Computed values

| Crystal | Case | Method | Remark | ΔE_ads for the molecularly adsorbed state (negative = stable) [eV] |
|---|---|---|---|---|
| non-crystalline Al2O3 with 7.2 surface OH groups per square nanometer | MoCl5 adsorbed on a full inhibitor layer of butanoic acid (bound by nPrCOOH + OH* → C4H7O2* + H2O; 4.5 per nm²), simulation cell cross-section 1.11 nm² | HSE06-D3(BJ)//r²SCAN+rVV10 | not checked against measurements; one patch of a glass that a learned potential made; the slab has a lower form | -0.58 |